CrTiCN (space group R3m), -1% biaxial strain in the (0001) plane
functional: PET-OMat-S (machine-learned potential)
remark: not the ground state
volume per atom: 9.3 Å3/atom

LiHoSe2 (lithium holmium selenide) (space group R-3m)
functional: PET-OMat-S (machine-learned potential)
volume per atom: 23.1 Å3/atom